Compound; Symmetry; Case; Method; Largest lasting moment of a d shell in the paramagnet [μB]; Largest instantaneous moment of a d shell [μB]
TiAuZnGa; Pmmm; -; PBEsol+DMFT; 0.237; 1.699
CaMn2As2; #164; Te_As, 1-in-12 replacement; PBEsol+DMFT; 4.653; 4.691